- CaO2 in I4/mmm: r²SCAN electron band mass 1.40 mₑ